First-principles data

compound, symmetry, system, theory, result
orthorhombic ordered Cu2Cd0.5Hg0.5SnTe4, #38, at 8 GPa, DFT (r2SCAN), lattice parameter a 8.498 angstrom; unit-cell edge length b 8.493 angstrom; c 11.88 angstrom; density ρ 7.069 g/cc; average nearest-neighbor distance 2.536 angstrom; minimum first-shell distance around Cu 2.473 angstrom
monoclinic Ni2Mg2Si3, #12, -, DFT (r2SCAN), lattice parameter a 9.181 angstrom; unit-cell edge length b 3.770 angstrom; c 6.288 angstrom; density ρ 4.280 g/cc; average nearest-neighbor distance 2.375 angstrom; β angle of the conventional unit cell 116.8 deg